MGGAC gives rhombohedral IrPt (R-3m) a D(E) averaged from about 0.2 eV below to about 0.2 eV above E_F of 1.188 states/eV per atom and an average Fermi velocity of 4.599 10⁵ m/s.

WC gives rhombohedral CaScBi2 (R-3m) a D(E) averaged from about 0.2 eV below to about 0.2 eV above E_F of 0.515 states/eV per atom and an average Fermi velocity of 4.439 10⁵ m/s.

MS-PBEl predicts that a (001)-oriented monoclinic Ca4IrPt surface (C2/c) (film 10.5 angstroms in thickness) has a D(E) averaged from about 0.2 eV below to about 0.2 eV above E_F of 0.561 states/eV per atom.

r2SCAN gives a (101)-oriented film of TiAg (~14 Å thick) a D(E) averaged from about 0.2 eV below to about 0.2 eV above E_F of 0.667 states/eV per atom.

WC gives Ag2Al3 (R-3m) a D(E) averaged from about 0.2 eV below to about 0.2 eV above E_F of 0.348 states/eV per atom.

SOGGA gives the (10-10) surface of RhCo (P-3m1) (4.5 Å film) a D(E) averaged from about 0.2 eV below to about 0.2 eV above E_F of 1.441 states/eV per atom, a spin polarisation near the Fermi level of -24.92 % and a largest on-site spin moment of 1.882 μB.

HSE06 gives a (10-10)-oriented hexagonal Mg6In2Ga surface (P-62m) (film 20.8 angstroms in thickness) (remark: doubtful: the k-mesh, or the interpolation on it, may be too coarse) a D(E) averaged from about 0.2 eV below to about 0.2 eV above E_F of 0.255 states/eV per atom.

r2SCAN gives a (0001)-oriented trigonal YbAl2Ge2 surface (P-3m1) (film 13.5 angstroms in thickness) (remark: doubtful) a D(E) averaged from about 0.2 eV below to about 0.2 eV above E_F of 2.032 states/eV per atom.

r2SCAN gives a (010)-oriented orthorhombic LaYNiCu surface (Amm2) (film 3.8 angstroms in thickness) a D(E) averaged from about 0.2 eV below to about 0.2 eV above E_F of 0.929 states/eV per atom.

PBEsol predicts that the (11-20) surface of TiNiAl2 (P3m1) (9.8 Å film) has a D(E) averaged from about 0.2 eV below to about 0.2 eV above E_F of 0.810 states/eV per atom.

r2SCAN gives a (100)-oriented tetragonal TiV3 surface (P4/nmm) (film 7.5 angstroms in thickness) a D(E) averaged from about 0.2 eV below to about 0.2 eV above E_F of 1.154 states/eV per atom.

LDA gives a 2D sheet of monoclinic ZrReS4 (C2/m) (3 layers thick) a D(E) averaged from about 0.2 eV below to about 0.2 eV above E_F of 0.412 states/eV per atom.

r2SCAN+SOC predicts that a (101)-oriented tetragonal Zr4CuAs surface (P4/mcc) (film 4.1 angstroms in thickness) has a D(E) averaged from about 0.2 eV below to about 0.2 eV above E_F of 1.047 states/eV per atom.

HISS gives a (110)-oriented cubic ScRuNiZn surface (F-43m) (film 8.6 angstroms in thickness) a D(E) averaged from about 0.2 eV below to about 0.2 eV above E_F of 0.341 states/eV per atom.

HSE06 predicts that a (100)-oriented tetragonal LaRuNAs surface (P4/nmm) (film 8.1 angstroms in thickness) has a D(E) averaged from about 0.2 eV below to about 0.2 eV above E_F of 0.237 states/eV per atom.

MS1 gives hexagonal BaPtZn (P-6m2) a D(E) averaged from about 0.2 eV below to about 0.2 eV above E_F of 0.352 states/eV per atom and an average Fermi velocity of 5.671 10⁵ m/s.

PBEsol gives a (100)-oriented orthorhombic SrZn3 surface (Pmmn) (film 6.4 angstroms in thickness) a D(E) averaged from about 0.2 eV below to about 0.2 eV above E_F of 0.593 states/eV per atom.

r2SCAN+rVV10 gives a (010)-oriented monoclinic Fe3Si4 surface (C2/m) (film 5.4 angstroms in thickness) a D(E) averaged from about 0.2 eV below to about 0.2 eV above E_F of 0.506 states/eV per atom, a spin polarisation near the Fermi level of -12.78 % and a largest on-site spin moment of 2.534 μB.

HSE06 gives a (010)-oriented orthorhombic Ta2MoN3 surface (Pmc2_1) (film 8.9 angstroms in thickness) a D(E) averaged from about 0.2 eV below to about 0.2 eV above E_F of 0.464 states/eV per atom.

HSE06 predicts that the (010) surface of WMoIrAg (Pmm2) (15.7 Å film) has a D(E) averaged from about 0.2 eV below to about 0.2 eV above E_F of 0.617 states/eV per atom.

HSE06 gives a (100)-oriented tetragonal IrAl3 surface (P4_2/mnm) (film 13.1 angstroms in thickness) a D(E) averaged from about 0.2 eV below to about 0.2 eV above E_F of 0.240 states/eV per atom.

PBEsol predicts that the (111) surface of La6In2N (Fm-3m) (11.6 Å film) has a D(E) averaged from about 0.2 eV below to about 0.2 eV above E_F of 1.263 states/eV per atom.

TM predicts that a (100) film of Pd2AuIn2 (about 11 Å thick (on the ordered crystal's own axes), with Sb for the outermost In) has a D(E) averaged from about 0.2 eV below to about 0.2 eV above E_F of 0.414 states/eV per atom.

PBEsol gives a (110)-oriented film of RhZn (ca. 10 Å thick, outermost rhodium exchanged for nickel) a D(E) averaged from about 0.2 eV below to about 0.2 eV above E_F of 0.559 states/eV per atom.

r2SCAN predicts that a (100)-oriented orthorhombic Ta5Pd surface (Cmmm) (film 9.2 angstroms in thickness) has a D(E) averaged from about 0.2 eV below to about 0.2 eV above E_F of 1.049 states/eV per atom.

PBEsol predicts that a (110)-oriented tetragonal Ir2ZnGa surface (P4/mmm) (film 10.6 angstroms in thickness) (remark: doubtful) has a D(E) averaged from about 0.2 eV below to about 0.2 eV above E_F of 0.537 states/eV per atom.

HSE06 gives a (001)-oriented monoclinic Pd5Al2 surface (C2/c) (film 7.1 angstroms in thickness) a D(E) averaged from about 0.2 eV below to about 0.2 eV above E_F of 0.281 states/eV per atom.

r2SCAN predicts that the (11-20) surface of YZrB4 (P6/mmm) (8.0 Å film) has a D(E) averaged from about 0.2 eV below to about 0.2 eV above E_F of 0.391 states/eV per atom.

HSE06 predicts that a (0001)-oriented film of HfTa2Nb2 (≈10-Å-thick layer with the outermost Ta substituted by Ti, indices in the ordered crystal's lattice basis) has a D(E) averaged from about 0.2 eV below to about 0.2 eV above E_F of 0.812 states/eV per atom, a spin polarisation near the Fermi level of 1.43 % and a largest on-site spin moment of 1.456 μB.

r2SCAN+SOC predicts that the (010) surface of MgZr3Pt2PdAl2 (Amm2) (12.4 Å film) has a D(E) averaged from about 0.2 eV below to about 0.2 eV above E_F of 0.662 states/eV per atom.

r2SCAN predicts that a (001)-oriented tetragonal Ru4Ir4Ni surface (I4/mmm) (film 5.6 angstroms in thickness) has a D(E) averaged from about 0.2 eV below to about 0.2 eV above E_F of 1.242 states/eV per atom.

HSE06 gives a (010)-oriented monoclinic Ca3Zn2Ge4 surface (C2/m) (film 6.3 angstroms in thickness) a D(E) averaged from about 0.2 eV below to about 0.2 eV above E_F of 0.402 states/eV per atom.